First-principles data

Compound  Symmetry  Theory  DOS effective mass md* of the conduction band [m0]  Effective conduction band density of states (300 K) [per cm³]  CB1–CB2 separation [eV]  Hole effective mass [m0]  mdh* [m0]  Effective density of states in the valence band at 300 K [per cm³]
LiIn2PaS6  R3, rhombohedral  DFT-r2SCAN  11  8.8e+20  0.05  2.2  9.3  7.2e+20